Task: estimate the r²SCAN result for LaMg2Ag3 (P4/mmm).
Answer: atomic volume 20.8 A^3/atom

Task: estimate the r²SCAN result for CaNi4C (P6/mmm, #191).
Answer: atomic volume 12.0 A^3/atom

Q: What does r²SCAN give for Ta2Co3Ir3 (Pmmm, #47)?
A: The atomic volume is 13.6 A^3/atom.

Q: What does r²SCAN+rVV10 give for K9O2Br3F (P-3m1)?
A: The atomic volume is 28.6 A^3/atom.

Task: estimate the r²SCAN+rVV10 result for CsNaGa2I8 (R-3, #148).
Answer: atomic volume 40.8 A^3/atom

Task: estimate the r²SCAN result for Hf2CrNi (P4/mmm, #123).
Answer: atomic volume 16.4 A^3/atom

Task: estimate the r²SCAN result for Ag2Au3 (C2/m, #12).
Answer: atomic volume 17.4 A^3/atom

Q: What does r²SCAN give for LaScMg4 (Cm, #8)?
A: The atomic volume is 25.9 A^3/atom.